First-principles data

crystal, case, functional, remark, initial-state O 1s binding-energy shift (relative to its element's mean in the defect-free film) [eV], initial-state O 1s binding-energy shift (relative to the same atom without the defect) [eV]
Ga-Zn-O in the amorphous phase (Ga:Zn at. ratio 5:1), "O atom (bonded to 3 Ga; 3.81 Å from the defect) at interstitial H (charge -1; as a hydroxyl; nearest metals Ga at 2.4 Å, Ga at 2.5 Å, Ga at 2.6 Å, Ga at 3.1 Å and Ga at 3.2 Å)", r²SCAN, "not checked against measurements; a learned potential made the glass; metals trap two of the electrons; includes a lasting rearrangement of the glass; without the cell's charged background, about 0.2 eV higher per unit of positive charge; with the core hole its sign may differ", 0.43, 0.07